At the r²SCAN level, ZnIn (P21/m, monoclinic) shows an absolute value of the nuclear quadrupole coupling constant of indium of 164 MHz and a highest zero-field quadrupole resonance frequency of the In nuclei of 26.6 MHz.
According to r²SCAN+rVV10, BiGa2Te4 (I4/m, tetragonal) has an absolute value of the nuclear quadrupole coupling constant of gallium of 3.15 MHz, a highest zero-field quadrupole resonance frequency of the Ga nuclei of 1.58 MHz, a Vzz(Te) of -19.7 ×10²¹ V/m² and a quadrupole asymmetry parameter for tellurium of 0.64.
According to r²SCAN, GdCrON (Pca21, orthorhombic) has an absolute value of the nuclear quadrupole coupling constant of chromium of 11.6 MHz, a highest zero-field quadrupole resonance frequency of the Cr nuclei of 5.88 MHz, a Vzz(O) of -2.03 ×10²¹ V/m², a quadrupole asymmetry parameter for oxygen of 0.95, an absolute value of the nuclear quadrupole coupling constant of oxygen of 1.26 MHz and a highest zero-field quadrupole resonance frequency of the O nuclei of 0.335 MHz.
According to r²SCAN, ScHfNi10 (Pmmm) has an absolute value of the nuclear quadrupole coupling constant of hafnium of 2056 MHz and a highest zero-field quadrupole resonance frequency of the Hf nuclei of 440 MHz.
According to r²SCAN, HfTiSnC (P-3m1, trigonal) has an absolute value of the nuclear quadrupole coupling constant of titanium of 11.8 MHz, a highest zero-field quadrupole resonance frequency of the Ti nuclei of 2.54 MHz, a Vzz(Sn) of -29.0 ×10²¹ V/m² and a quadrupole asymmetry parameter for tin of 0.00.
At the r²SCAN+U level, K2CuHgF6 (I4/m) shows an absolute value of the nuclear quadrupole coupling constant of copper of 116 MHz and a highest zero-field quadrupole resonance frequency of the Cu nuclei of 57.8 MHz.
At the r²SCAN level, HfNiIrZn (I-4m2, tetragonal) shows an absolute value of the nuclear quadrupole coupling constant of nickel of 2.47 MHz, a highest zero-field quadrupole resonance frequency of the Ni nuclei of 1.24 MHz, a Vzz(Zn) of -0.50 ×10²¹ V/m², a quadrupole asymmetry parameter for zinc of 0.00, an absolute value of the nuclear quadrupole coupling constant of zinc of 1.48 MHz and a highest zero-field quadrupole resonance frequency of the Zn nuclei of 0.445 MHz.
According to r²SCAN+U, Sr2Cu(SeO3)2Cl2 (P21/c, monoclinic) has an absolute value of the nuclear quadrupole coupling constant of copper of 98.4 MHz, a highest zero-field quadrupole resonance frequency of the Cu nuclei of 49.2 MHz, a Vzz(Se) of -35.5 ×10²¹ V/m², a quadrupole asymmetry parameter for selenium of 0.16, a Vzz(Cl) of -4.41 ×10²¹ V/m² and a quadrupole asymmetry parameter for chlorine of 0.78.